DFT results

Q: What does GGA-PBE give for the (010) surface of CaF2 (Pnma) (7.3 Å film)?
A: The ionization potential (IP) is 7.97 eV.
Experiment gives CaF2 (Fm-3m) an ionisation energy of 11.96 eV (printed as work function, counted from valence band top).

Q: What does HSEsol give for a (11-20)-oriented surface of rhombohedral NaYbS2 (R-3m) (3.9 Å film) (remark: 4f levels left out)?
A: The calculated Eg (direct) is 4.007 eV.

Q: What does GGA-PBEsol give for cadmium substituting for gallium (CdGa) in rhombohedral ordered Ga0.5Al1.5O3 (R3) (1 in 4)?
A: The net μ_spin per cell is 0.999 Bohr magnetons and the maximum site-projected spin moment is 0.102 Bohr magnetons.

Task: estimate the GGA-PBEsol result for a (10-10)-oriented surface of wurtzite GaSb (P63mc) (11.2 Å film).
Answer: surface energy 0.47 J/m²

Q: What does RPBE give for orthorhombic V3NbO10 (Amm2)?
A: The calculated band gap is 1.67 eV.

Q: What does r2SCAN+D3(BJ)-ATM give for a neutral Mo-on-Nb antisite in NbWMo (P3m1) (27-atom cell)?
A: The electronic DOS in a window of about ±0.4 eV centered on the Fermi energy is 0.453 states/eV per atom.

Q: What does GGA-PBE give for a (11-20)-oriented surface of hexagonal TiMoN2 (P-6m2) (5.7 Å film)?
A: The calculated band gap is 0.00 eV.

Q: What does MACE-MPA-0+D3(BJ) (machine-learned potential) give for monoclinic ordered Ga0.75Al0.125In0.125N (Cm)?
A: The mean atomic volume is 11.8 Å³ per atom.